First-principles data

TiTa₂Mo₆ (112̄0) surface [P3̄1m], film thickness 7.7 Å; HSE12s (remark: doubtful: it includes the strain energy of another functional's geometry); surface energy 3.26 J/m2
Zr₃Ni₄Si₂ (101̄0) surface [P6̄2m], film thickness 10.9 Å; HSE06 (remark: doubtful: it includes the strain energy of another functional's geometry); surface energy 2.30 J/m2
Sn₅GeSe₆ (010) surface [C2/m], film thickness 6.2 Å; WC (remark: doubtful: it includes the strain energy of another functional's geometry); surface energy 0.62 J/m2
Mn₂Co₃Ge (101̄0) surface [P3̄m1], film thickness 10.4 Å; GAM (remark: doubtful: it includes the strain energy of another functional's geometry); surface energy 2.58 J/m2
SrAuP (112̄0) surface [P6̄m2], film thickness 6.4 Å; HSE06 (remark: doubtful: it includes the strain energy of another functional's geometry); surface energy 0.82 J/m2
Rb2MnHgCl6 [Fm-3m], (100) surface, 7.2 Å film; PBEsol (remark: not the ground state); surface energy 0.18 J/m2
In₃Se₂S₂ (001) surface [C2/m], film thickness 6.6 Å; HSE06 (remark: doubtful: it includes the strain energy of another functional's geometry); surface energy 0.22 J/m2
Ba₂Ca₃Ag₂ (110) surface [C2/m], film thickness 8.4 Å; HSE03 (remark: doubtful: it includes the strain energy of another functional's geometry); surface energy 0.46 J/m2
AuAg4 [I4/mmm], (001) surface, 10.3 Å film; r2SCAN; surface energy 1.01 J/m2
ordered Hf₀.₅Zr₀.₅Ge (110) surface [Pmc2₁], film thickness 9.4 Å; r2SCAN; surface energy 1.81 J/m2
Ba2YMoO6 [Fm-3m], (110) surface, 5.9 Å film; SevenNet-l3i5 (machine-learned potential); surface energy 0.86 J/m2
TaW₃ (010) surface [Immm], film thickness 9.0 Å; HSE06 (remark: doubtful: it includes the strain energy of another functional's geometry); surface energy 3.55 J/m2
CaZnPH (112̄0) surface [P6₃mc], film thickness 6.0 Å; r2SCAN+rVV10; surface energy 0.96 J/m2
Li₂TaO₃ (010) surface [C2/m], film thickness 13.2 Å; r2SCAN; surface energy 1.91 J/m2
β-Nb2C [P-31m], (10-10) surface, 20.2 Å film; PBEsol; surface energy 3.29 J/m2
Y₃Se₂ (112̄0) surface [R3̄m], film thickness 7.8 Å; r2SCAN; surface energy 1.03 J/m2
Fr2WOCl5 [I4mm], (100) surface, 14.3 Å film; PET-MAD-S 1.6 (machine-learned potential); surface energy 0.19 J/m2
ZrRhGe (010) surface [Pnma], film thickness 4.0 Å; vdW-DF2 (remark: doubtful: it includes the strain energy of another functional's geometry); surface energy 1.34 J/m2
InAl₃PAs₃ (112̄0) surface [P3m1], film thickness 8.1 Å; r2SCAN; surface energy 0.67 J/m2
MgCd₃Se₃Te (112̄0) surface [P3m1], film thickness 8.7 Å; PBEsol; surface energy 0.29 J/m2
InAlAsSb (112̄0) surface [P3m1], film thickness 10.8 Å; CHGNet 0.3.0 (machine-learned potential); surface energy 0.21 J/m2
HfTi₂SiO₈ (010) surface [Imm2], film thickness 9.7 Å; WC (remark: doubtful: it includes the strain energy of another functional's geometry); surface energy 1.09 J/m2
Ta₃V₃Rh₂ (101̄0) surface [R32], film thickness 6.0 Å; PBEsol; surface energy 3.06 J/m2
Hf4IrAs [P4/mcc], (101) surface, 6.3 Å film; LDA (remark: doubtful: it includes the strain energy of another functional's geometry); surface energy 2.13 J/m2